Calculated properties

formula  space group  functional  remark  result
Fm-3m HfN(100) on P-3m1 Ag2BaS2(0001)  -  r2SCAN+rVV10 with HSE06 band edges  this method failed a lab check: a barrier's change between two metals on one substrate  Schottky barrier to the conduction band -0.301 eV; Schottky barrier to the valence band 2.29 eV
PdS2 monolayer/Ta(110)  -  r2SCAN+rVV10 with HSE06 band edges  the sheet didn't stay whole; this method failed a lab check: a barrier's change between two contacts, against spectra  Schottky barrier to the conduction band 1.32 eV; Schottky barrier to the valence band 0.912 eV
Pb3Ir–a-ZrO2 interface  -  r2SCAN with HSE06 band edges  a learned potential made the glass; doubtful  Schottky barrier to the valence band 3.77 eV
In0.3125Al0.375Ga0.3125As/In0.25Al0.75As0.8125P0.1875 heterojunction, strained to InP (001)  -  HSE06+SOC  -  CBO (In0.25Al0.75As0.8125P0.1875 − In0.3125Al0.375Ga0.3125As) 0.293 eV; VBO (In0.3125Al0.375Ga0.3125As − In0.25Al0.75As0.8125P0.1875) 0.224 eV; calculated bandgap of In0.3125Al0.375Ga0.3125As 1.18 eV; calculated bandgap of In0.25Al0.75As0.8125P0.1875 1.70 eV
I-42m Cu2HgSiTe4(110) on Fm-3m SrF2(111)  -  r2SCAN+rVV10  -  work of separation per unit area 0.228 J/m^2; minimum interfacial distance 2.02 Å; interface dipole (ID) 0.924 eV
Ga0.8125Al0.1875N/Al0.625In0.375N heterojunction, strained to In0.1875Ga0.8125N (0001)  -  HSE06+SOC  -  calculated bandgap of Ga0.8125Al0.1875N 3.23 eV; calculated bandgap of Al0.625In0.375N 2.85 eV
GaAs(110) with an Ir(110) overlayer  -  r2SCAN+rVV10  -  minimum interfacial distance 2.32 Å; interface dipole (ID) 0.436 eV
Na3OCl(100)/InP(110) junction  -  r2SCAN+rVV10 with HSE06 band edges  -  VBO (Na3OCl − InP) -1.27 eV; CBO (Na3OCl − InP) 1.01 eV
P21/c Co2Al9(001) on Fm-3m Al(100)  -  r2SCAN+rVV10  -  work of separation per unit area 3.05 J/m^2; minimum interfacial distance 2.44 Å; interfacial contact potential 0.0511 eV
F-43m GaAs(110) on R-3m CuAlO2(01-12)  -  r2SCAN+rVV10  -  work of separation per unit area 0.428 J/m^2; minimum interfacial distance 2.12 Å; interface dipole (ID) 0.288 eV
Mg2GeO4(111)/La4Ti3O12(0001) junction  -  r2SCAN+rVV10 with HSE06 band edges  -  VBO (Mg2GeO4 − La4Ti3O12) 0.416 eV; CBO (Mg2GeO4 − La4Ti3O12) 1.17 eV
CuNbO3(110)/BaHBr(001) junction  -  r2SCAN+rVV10 with HSE06 band edges  -  VBO (CuNbO3 − BaHBr) -0.389 eV; CBO (CuNbO3 − BaHBr) -2.23 eV
P21/c LaTaO4(001) on I41/amd ZrSiO4(110)  -  r2SCAN+rVV10 with HSE06 band edges  -  VBO (LaTaO4 − ZrSiO4) 1.01 eV; CBO (LaTaO4 − ZrSiO4) -0.477 eV
Sr3Lu4O9(02-27) surface  R32, rhombohedral  r²SCAN  -  ionization energy 3.8 eV
a-Si0.8B0.2O1.9 on GaN  -  dielectric-dependent PBE0  a learned potential made the glass  calculated band gap of the dielectric 10.1 eV
I4/mcm CuAl2(101) on P21/m HfSe3(101)  -  r2SCAN+rVV10 with HSE06 band edges  this method failed a lab check: a barrier's change between two metals on one substrate  Schottky barrier to the conduction band 0.851 eV; Schottky barrier to the valence band -0.0245 eV
YAlO3(100) with an Au(111) overlayer  -  r2SCAN+rVV10  -  minimum interfacial distance 2.31 Å; interface dipole (ID) 0.781 eV
Cr5B3(001) on top of LiBr(100)  -  r2SCAN+rVV10 with HSE06 band edges  this method failed a lab check: a barrier's change between two metals on one substrate  Schottky barrier to the conduction band 1.61 eV; Schottky barrier to the valence band 4.52 eV
R-3m PtCoO2(01-12) on Fdd2 Ba3P4(110)  -  r2SCAN+rVV10  -  minimum interfacial distance 2.32 Å
2D heterostructure BiOI/GaTe  -  r2SCAN+rVV10 with HSE06 band edges  -  CBO (BiOI − GaTe) -1.29 eV
cubic PbTiO3(100) with a rhombohedral LaAlO3(01-12) overlayer  -  r2SCAN+rVV10  -  minimum interfacial distance 1.77 Å
Nb3Te(100) on top of Ca2Ta2O7(100), lattice match 2  -  r2SCAN+rVV10 with HSE06 band edges  this method failed a lab check: a barrier's change between two metals on one substrate  Schottky barrier to the conduction band 1.42 eV; Schottky barrier to the valence band 2.29 eV
PrOI(001)/BaSnO3(100) junction, lattice match 2  -  r2SCAN+rVV10 with HSE06 band edges  4f levels left out  VBO (PrOI − BaSnO3) -0.272 eV; CBO (PrOI − BaSnO3) 1.46 eV
BiOBr monolayer/Re(10-10)  -  r2SCAN+rVV10 with HSE06 band edges  this method failed a lab check: a barrier's change between two contacts, against spectra  Schottky barrier to the conduction band -0.451 eV; Schottky barrier to the valence band 3.56 eV